Calculated properties

Compound  Symmetry  System  Theory  Remark  Result
non-crystalline In–Ga–Zn oxide with [In]:[Ga]:[Zn] = 2:3:1  -  O atom (neighbours Ga at 1.87 Å (which has 6 O), In at 2.08 Å (6 O), In at 2.12 Å (5 O); 3.84 Å from the defect) at an O vacancy (charge +2; the missing O was bonded to 2 In and 2 Zn; nearest metals In at 1.8 Å, Zn at 2.0 Å, Zn at 2.3 Å, In at 3.0 Å and Ga at 3.3 Å), broadening width 1 eV, energies corrected to reproduce the experimental peak in ZnO  r2SCAN with a full core hole  not checked against measurements; a learned potential made the glass  σ_peak (O K-edge absorption, 1st of 3 peaks) 0.85 Mb; O K-edge absorption cross section at the 2nd of 3 peaks 1.00 Mb; absolute height of the 3rd of 3 oxygen K-edge absorption peaks 0.38 Mb
monoclinic hafnium oxide  P21/c  substitutional Lu impurity at the Hf site adjacent to Cu at an interstitial site (Lu_Hf–Cu_i), q = 0  r²SCAN  -  mean Bader charge on 2 O atoms at 1.6 Å from the defect centre -1.29 e; Bader charge of one O atom 2.5 Å from the defect center -1.31 e; Bader charge of one O atom 2.6 Å from the defect center -1.36 e; Bader charge of one O atom 2.8 Å from the defect center -1.37 e; q_Bader(O) for one atom 3.0 Å from the defect center (lower of 2 distinct values at this distance) -1.37 e; average Bader charge of 2 O atoms 3.0 Å from the defect center (higher-valued of 2 types at that distance) -1.31 e
the gas-phase ion-pair formation e⁻ + SbMe2(NEtMe) → SbMe(NEtMe)⁺ + CH3⁻ + e⁻  -  -  CCSD(T)//ωB97X-D3(BJ)  not checked against measurements  0 K thermochemical threshold energy 8.63 eV
β-Si3N4(10-10) termination carrying 4.5 NH2 + 4.5 NH per nm²  -  Cl atom (bonded to Si; one of 4 alike) of intact adsorbed SiCl4, 0.76 nm⁻² coverage  r2SCAN ΔSCF on r2SCAN+rVV10 geometries  not checked against measurements  chemical shift ΔEb of the chlorine 2p3/2 binding energy relative to chlorine bonded to silicon in SiCl4 vapour -4.27 eV; initial-state component of the Cl 2p3/2 binding energy shift with respect to Cl bound to Si in gaseous SiCl4 -3.13 eV; core-hole screening part of the Cl 2p3/2 CLS relative to Cl bonded to Si in an isolated SiCl4 molecule -1.14 eV
Si  Fd-3m  Tl on Si's site at the Frank partial of interstitial type, Burgers vector 1/3⟨111⟩, line along ⟨110⟩, fault plane (111), core structure: 5/7 ring, with every atom fourfold, one defect per 15.4 Å of line  r²SCAN  -  dNN(Tl) at the dislocation core, q = +1 2.58 angstrom; q_Löwdin(Tl) at the dislocation core, defect charge q = +1 0.07 e; distance of the lowest-energy site from the dislocation core centre, charge state +1 2.5 angstrom; excess Voronoi volume of its most stable site in the clean dislocation core, for charge state +1 5.0 %
Ni on Pt's site beside a vacancy of Se in free-standing monolayer 1T-PtSe2  -  -  r2SCAN+rVV10 + SOC  such values missed their lab check  charge-state transition level (+/0) referenced to the VBM -0.07 eV; donor ionization energy (+/0) 1.46 eV; (+1/0) charge transition level relative to the vacuum level -5.82 eV; acceptor ionization energy (0/-) 0.95 eV; charge-state transition level (0/-) under the CBM 0.44 eV; (0/-1) charge transition level relative to the vacuum level -4.80 eV
isolated slab with 8 metal-atom layers built from bulk P42/nmc Hf0.5Zr0.5O2 in the (112) orientation  -  clean film at a biaxial strain of -1.5%, Hf planes alternating with Zr planes, indexed to a 3.6 × 3.6 × 5.2 Å bulk cell  r2SCAN+rVV10  not checked against measurements  mean bond length in cation plane 1 from each surface, averaged over both sides 2.087 angstrom; mean bond length in cation plane 2 from each surface, averaged over both sides 2.103 angstrom; mean bond length in cation plane 3 from each surface, averaged over both sides 2.154 angstrom; mean bond length in cation plane 4 from each surface, averaged over both sides 2.118 angstrom
α-cristobalite SiO2(101) surface with 4.9 single silanol groups per nm²  -  band of the torsion of OH bonded to Ru (mixed with the torsion of OH bonded to Si; one mode per cell) at the reacting site after the step O-Ru(C5H5)* + H2O → O-Ru(OH)* + CpH (earlier: RuCp2 binds at O-H and loses Cp as CpH), cell area 1.6 nm²  rev-vdW-DF2  not checked against measurements; the product may have lower forms; less sure, as it couples to atoms that were held  infrared intensity per cell for polarization perpendicular to the surface 11 km/mol
4H-silicon carbide  -  substitutional S impurity at the C site adjacent to a native C interstitial (S_C–C_i), h configuration on the C sublattice, M(q = +1) = 1 μ_B, M(q = 0) = 0 μ_B, with the q = 0 state metastable  DD-r2SCAN  -  charge-state transition level (+/0) referenced to the VBM 1.83 eV; donor ionization energy (+/0) 1.68 eV
gallium zinc oxide (amorphous, 1 Ga per 1 Zn)  -  O atom (neighbours Ga at 1.83 Å (which has 4 O), Ga at 1.86 Å (4 O), Zn at 2.03 Å (4 O)), defect-free, melt-quenched sample 6, broadened by 1 eV, energy scale aligned to the experimental peak of ZnO  r2SCAN with a full core hole  not checked against measurements; a learned potential made the glass  σ_peak (O K-edge absorption, 1st of 4 peaks) 0.97 Mb; O K-edge absorption cross section at the 2nd of 4 peaks 0.90 Mb; absolute height of the 3rd of 4 oxygen K-edge absorption peaks 0.81 Mb; O K-edge XAS peak cross-section (peak 4 of 4) 0.37 Mb
indium gallium oxide (amorphous, 1 In per 5 Ga)  -  O atom (bonded to 3 Ga; 3.52 Å from the defect) at an O vacancy (charge 0; the missing O was bonded to 1 In and 2 Ga; nearest metals In at 1.8 Å, Ga at 1.8 Å, Ga at 3.0 Å, Ga at 3.1 Å and Ga at 3.5 Å)  r²SCAN  such values missed their lab check; a learned potential made the glass  nuclear quadrupole coupling constant C_Q of ¹⁷O 5.87 MHz; quadrupolar asymmetry parameter ηQ 0.67
monoclinic zirconia  -  substitutional Sc impurity at the Zr site adjacent to an O-site vacancy (Sc_Zr–V_O), charge 0, spin 1/2, on the O site with 3 Zr at a mean 2.09 Å, about C1 symmetry, nucleus: O with 4 Zr at 2.11 to 2.28 Å, 4.97 Å from the atom with the most spin  r2SCAN on HSE06 geometries  in a test radical the isotropic part was over 25% off the all-electron value  Fermi contact hyperfine coupling a_iso of ¹⁷O -6.90 MHz; anisotropic ¹⁷O hyperfine coupling constant b (A∥ = a + 2b) -1.32 MHz
beta-gallium oxide  C2/m  substitutional In impurity at the Ga site adjacent to a substitutional Mg impurity at the Ga site (In_Ga–Mg_Ga), charge 0, spin 1/2, on the Ga site with 6 O at a mean 2.00 Å and the Ga site with 6 O at a mean 2.00 Å, about C1 symmetry, nucleus: In with 6 O at 2.08 to 2.20 Å, part of the defect, 4.8 Å from the atom with the most spin  HSE06  the isotropic part lacks core polarization  Fermi contact hyperfine parameter a of ¹¹⁵In -6.45 MHz; ¹¹⁵In anisotropic HF coupling A_aniso (A∥ = A_iso + 2A_aniso) 0.40 MHz
amorphous In-Ga oxide (In:Ga = 3:1)  -  O atom (bonded to 4 In; 3.24 Å from the defect) at an O vacancy holding one H (charge +1; as H on metal; the missing O was bonded to 4 In; nearest metals In at 2.2 Å, In at 2.4 Å, In at 2.6 Å, In at 2.7 Å and Ga at 2.9 Å)  HSE06 on r2SCAN geometries  such values missed their lab check; a learned potential made the glass  nuclear quadrupole coupling constant C_Q of ¹⁷O 1.31 MHz
amorphous Ga-Zn oxide (Ga:Zn = 1:5)  -  O atom (bonded to 4 Zn; 2.83 Å from the defect) at an O vacancy (charge +2; the missing O was bonded to 4 Zn; nearest metals Zn at 2.3 Å, Zn at 2.4 Å, Zn at 2.6 Å, Zn at 3.3 Å and Zn at 3.4 Å)  r²SCAN  such values missed their lab check; a learned potential made the glass; the sign means little, as η is near 1  nuclear quadrupole coupling constant C_Q of ¹⁷O 2.28 MHz; quadrupolar asymmetry parameter ηQ 0.95
organosilica glass (SiCOH) with Si:CH3 = 3:1 (model composition Si30C10O55H30)  -  reaction Si-CH3 + CH3OH → Si-OCH3 + CH4 of one molecule with one Si-CH3 bond, 1.84 Å bond selected for a low-energy activated complex, first shell of 3 O and 1 C for the attacked Si, 3 H and 1 Si for the leaving C, Si–C–neighbor angles 110°, 111°, 112°  r2SCAN+rVV10  not checked against measurements; the glass is a bond-switching model  reactant complex energy with respect to the isolated molecule and the empty glass -0.55 eV